DFT results

* Sc3ZnN (space group Pm-3m), (110) facet, terminated by half a plane of Sc over ScZnN: r2SCAN meta-GGA surface energy per unit area 1.72 J/m^2